First-principles data

HSE06 predicts that P on the Al site in alpha-aluminum(III) oxide in R-3c (charge +1, spin 1/2, about C3 symmetry, nucleus: Al with 6 O at 1.83 to 1.97 Å, 3.67 Å from the atom with the most spin, mean of 3 alike) (remark: this charge is never the stable one; the isotropic part lacks core polarization) has a ²⁷Al principal hyperfine constant A_ii (smallest in magnitude) of 4.20 MHz, an intermediate-magnitude principal value of the ²⁷Al hyperfine tensor of 4.71 MHz and a ²⁷Al principal hyperfine constant A_ii (largest in magnitude) of 7.19 MHz.